DFT results

When layered hexagonal (held flat) AlN with Ca on 8.33% of the cation sites and Ti on 8.33% of the cation sites (clamped to the wurtzite phase's (0001) plane at -2% biaxial strain, one quasi-random Al40Ca4Ti4N48 cell) is calculated with DFT (PBEsol) (remark: not checked against measurements), the ΔE vs. wurtzite film is 477.6 meV per formula unit. We ran r2SCAN meta-GGA on AlN in the flat-layer P6_3/mmc-type hexagonal structure (planarity imposed), with Ca on 16.7% and Zr on 16.7% of cation sites (εxx = εyy = -2% referred to the wurtzite phase's (0001) plane, one SQS realization, Al32Ca8Zr8N48) (remark: not checked against measurements) and found that its ΔE vs. wurtzite film is 430.5 meV per formula unit.